First-principles data

| compound | symmetry | functional | result |
|---|---|---|---|
| monoclinic Sr2Rh2Cu3 | C2/m | DFT-r2SCAN | heat of formation -0.16 eV per atom |
| orthorhombic Ba2In5As5 | Pnma | r2SCAN+SOC | band gap Eg including spin-orbit coupling (r2SCAN) 0.42 eV |
| orthorhombic Cr2SeSCl2 | Pmm2 | r2SCAN+rVV10 | magnetic polarization J 0.56 T |
| SnS | I4/m | r2SCAN+rVV10 | average Bader charge of Sn 0.98 e; average Bader charge of S -0.98 e |